crystal, system, method, "shortest adsorbate–surface O–Ti distance (O of the adsorbate, Ti of the surface) [Å]", precursor Ru height above the top non-hydrogen atom of the undisturbed layer [Å], total Bader charge of the adsorbed molecule [e]
bare TiN(100), "RuO4 adsorbed on a full inhibitor layer of isopropanol (bound by iPrOH → C3H7O* + ½ H2; 5.0 per nm²), 1.78 nm² cell", r2SCAN+rVV10, 1.73, -2.2, -1.88